Computed values

Calculations on the neutral point defect Li_Ag in Li₂AgIn₂ in R3m (35-atom simulation cell, with respect to the elemental phases) with PET-OMAD-S (machine-learned potential) yield a defect formation enthalpy ΔHf of -0.35 eV. Calculations on the neutral point defect V_C (site 1 of 3) in 6H-silicon carbide in P6₃mc (48-atom simulation cell, Si-rich chemical potentials) with PET-OMat-S+D3(BJ) (machine-learned potential) yield a defect formation enthalpy ΔHf of 3.09 eV. With LDA, we obtain for the neutral point defect V_O (site 5 of 6) in MgSnO₂ in Pm (24-atom simulation cell, with respect to the elemental phases) a defect formation enthalpy ΔHf of 5.18 eV. Calculations on a neutral N vacancy (next to 5 Nb and 1 Ta) in TaNb3N4 in Pmm2 (32-atom cell, from the pure elements) with PBEsol yield a defect formation enthalpy ΔHf of 3.10 eV.